Calculated properties

Task: estimate the r2SCAN meta-GGA result for the 193Ir Mössbauer spectrum of tetragonal Ca$_2$IrCu$_3$Ga$_4$ (P$\bar{4}$m2).
Answer: Ir isomer shift relative to Ir metal 0.19 mm/s

Q: What does r2SCAN meta-GGA give for the 193Ir Mössbauer spectrum of monoclinic Ce$_2$RhIr (P2$_1$/m)?
A: The Ir isomer shift relative to Ir metal is 3.01 mm/s.